Relaxed structures from a DFT study of OCFO adsorbed on Ir(100)

They can include metastable forms and reference structures, such as a clean host or a free molecule. Learned potentials proposed many of the starting structures, and made any amorphous part.

A slab (CFIr80O2), relaxed in rev-vdW-DF2 with the first 48 atoms held:
84
Lattice="10.9144 0 0 0 10.9144 0 0 0 25" pbc="T T F"
Ir 0 0 6
Ir 2.729 0 6
Ir 5.457 0 6
Ir 8.186 0 6
Ir 0 2.729 6
Ir 2.729 2.729 6
Ir 5.457 2.729 6
Ir 8.186 2.729 6
Ir 0 5.457 6
Ir 2.729 5.457 6
Ir 5.457 5.457 6
Ir 8.186 5.457 6
Ir 0 8.186 6
Ir 2.729 8.186 6
Ir 5.457 8.186 6
Ir 8.186 8.186 6
Ir 1.364 1.364 7.929
Ir 4.093 1.364 7.929
Ir 6.822 1.364 7.929
Ir 9.55 1.364 7.929
Ir 1.364 4.093 7.929
Ir 4.093 4.093 7.929
Ir 6.822 4.093 7.929
Ir 9.55 4.093 7.929
Ir 1.364 6.822 7.929
Ir 4.093 6.822 7.929
Ir 6.822 6.822 7.929
Ir 9.55 6.822 7.929
Ir 1.364 9.55 7.929
Ir 4.093 9.55 7.929
Ir 6.822 9.55 7.929
Ir 9.55 9.55 7.929
Ir 0 0 9.859
Ir 2.729 0 9.859
Ir 5.457 0 9.859
Ir 8.186 0 9.859
Ir 0 2.729 9.859
Ir 2.729 2.729 9.859
Ir 5.457 2.729 9.859
Ir 8.186 2.729 9.859
Ir 0 5.457 9.859
Ir 2.729 5.457 9.859
Ir 5.457 5.457 9.859
Ir 8.186 5.457 9.859
Ir 0 8.186 9.859
Ir 2.729 8.186 9.859
Ir 5.457 8.186 9.859
Ir 8.186 8.186 9.859
Ir 1.366 1.364 11.807
Ir 4.103 1.364 11.843
Ir 6.812 1.364 11.843
Ir 9.548 1.364 11.807
Ir 1.366 4.099 11.81
Ir 4.103 4.078 11.834
Ir 6.811 4.078 11.834
Ir 9.548 4.099 11.81
Ir 1.362 6.822 11.815
Ir 4.089 6.822 11.81
Ir 6.826 6.822 11.81
Ir 9.553 6.822 11.815
Ir 1.366 9.545 11.81
Ir 9.548 9.545 11.81
Ir 4.103 9.565 11.834
Ir 6.811 9.565 11.834
Ir 0 -0.001 13.63
Ir 0 2.729 13.63
Ir 2.699 2.731 13.634
Ir 8.215 2.731 13.633
Ir 0 5.457 13.636
Ir 2.725 5.46 13.639
Ir 5.457 5.48 13.633
Ir 8.189 5.46 13.639
Ir 0 8.186 13.636
Ir 2.725 8.183 13.639
Ir 5.457 8.163 13.633
Ir 8.189 8.183 13.639
Ir 2.699 10.913 13.634
Ir 8.215 10.913 13.633
Ir 5.457 2.776 13.721
Ir 5.457 10.867 13.721
O 5.457 0.222 15.801
O 5.457 2.507 15.801
C 5.457 1.364 16.324
F 5.457 1.364 17.657

A slab (CFIr80O2), relaxed in rev-vdW-DF2 with the first 48 atoms held:
84
Lattice="10.9144 0 0 0 10.9144 0 0 0 25" pbc="T T F"
Ir 0 0 6
Ir 2.729 0 6
Ir 5.457 0 6
Ir 8.186 0 6
Ir 0 2.729 6
Ir 2.729 2.729 6
Ir 5.457 2.729 6
Ir 8.186 2.729 6
Ir 0 5.457 6
Ir 2.729 5.457 6
Ir 5.457 5.457 6
Ir 8.186 5.457 6
Ir 0 8.186 6
Ir 2.729 8.186 6
Ir 5.457 8.186 6
Ir 8.186 8.186 6
Ir 1.364 1.364 7.929
Ir 4.093 1.364 7.929
Ir 6.822 1.364 7.929
Ir 9.55 1.364 7.929
Ir 1.364 4.093 7.929
Ir 4.093 4.093 7.929
Ir 6.822 4.093 7.929
Ir 9.55 4.093 7.929
Ir 1.364 6.822 7.929
Ir 4.093 6.822 7.929
Ir 6.822 6.822 7.929
Ir 9.55 6.822 7.929
Ir 1.364 9.55 7.929
Ir 4.093 9.55 7.929
Ir 6.822 9.55 7.929
Ir 9.55 9.55 7.929
Ir 0 0 9.859
Ir 2.729 0 9.859
Ir 5.457 0 9.859
Ir 8.186 0 9.859
Ir 0 2.729 9.859
Ir 2.729 2.729 9.859
Ir 5.457 2.729 9.859
Ir 8.186 2.729 9.859
Ir 0 5.457 9.859
Ir 2.729 5.457 9.859
Ir 5.457 5.457 9.859
Ir 8.186 5.457 9.859
Ir 0 8.186 9.859
Ir 2.729 8.186 9.859
Ir 5.457 8.186 9.859
Ir 8.186 8.186 9.859
Ir 1.374 1.374 11.798
Ir 4.11 1.369 11.812
Ir 9.544 1.361 11.822
Ir 1.369 4.11 11.812
Ir 4.093 4.093 11.818
Ir 6.817 4.075 11.812
Ir 9.55 4.093 11.81
Ir 4.075 6.817 11.813
Ir 6.811 6.812 11.798
Ir 9.556 6.825 11.822
Ir 1.361 9.544 11.822
Ir 4.093 9.55 11.81
Ir 6.825 9.556 11.822
Ir 9.55 9.55 11.833
Ir 6.85 1.336 11.86
Ir 1.336 6.85 11.86
Ir 2.741 0.007 13.63
Ir 0.053 0.053 13.601
Ir 0.007 2.741 13.63
Ir 2.731 2.731 13.637
Ir 5.457 2.729 13.642
Ir 8.193 2.746 13.648
Ir 8.179 5.445 13.63
Ir 10.907 5.44 13.648
Ir 2.729 5.457 13.642
Ir 5.455 5.455 13.637
Ir 8.133 8.133 13.601
Ir 2.746 8.193 13.648
Ir 5.445 8.179 13.63
Ir 5.44 10.908 13.648
Ir 10.897 8.204 13.729
Ir 8.203 10.897 13.729
O 10.369 8.731 15.741
O 8.732 10.368 15.741
C 9.55 9.549 16.233
F 9.549 9.549 17.575
